gas-phase reaction ZrHCl3 → ZrCl3 + H by CCSD(T)//PBE0-D3(BJ) (remark: not checked against measurements) -> reaction enthalpy for bond cleavage at 298 K 289.8 kJ/mol
gas-phase reaction YCl3(NH2Me) → YCl3 + MeNH2 by PBE0-D3(BJ) (remark: not checked against measurements) -> reaction enthalpy for bond cleavage at 298 K 153.9 kJ/mol, ΔS(298 K, 1 bar) for the reaction 146 J/(mol K)
gas-phase reaction Li(iPrCp) → Li + iPrCp by r2SCAN-D4//PBE0-D3(BJ) (remark: not checked against measurements) -> reaction enthalpy for bond cleavage at 298 K 326.1 kJ/mol
gas-phase reaction Rh(allyl)(chd) → Rh(allyl) + chd, chd: 1,3-cyclohexadiene by CCSD(T)//PBE0-D3(BJ) (remark: not checked against measurements) -> reaction enthalpy for bond cleavage at 298 K 249.3 kJ/mol
gas-phase reaction Mo(NEtMe)4 → Mo(NEtMe)3 + NEtMe by ωB97M-V//PBE0-D3(BJ) (remark: not checked against measurements) -> reaction enthalpy for bond cleavage at 298 K 275.5 kJ/mol, Gibbs energy change on reaction at 298 K and 1 bar 206 kJ/mol, Gibbs energy change on reaction at 500 K and 1 bar 157 kJ/mol, Gibbs energy change on reaction at 700 K and 1 bar 109 kJ/mol
gas-phase reaction TiMeCl3 → TiMeCl2 + Cl by r2SCAN-D4//PBE0-D3(BJ) -> reaction enthalpy for bond cleavage at 298 K 437.3 kJ/mol
the gas-phase reaction MnBr → Mn + Br by r2SCAN-D4//PBE0-D3(BJ) -> reaction enthalpy for bond cleavage at 298 K 342.5 kJ/mol
gas-phase reaction AlMe2Cl(PH3) → AlMe2Cl + PH3 by PBE0-D3(BJ) (remark: this method missed its lab check) -> reaction enthalpy for bond cleavage at 298 K 55.7 kJ/mol, ΔS(298 K, 1 bar) for the reaction 140 J/(mol K)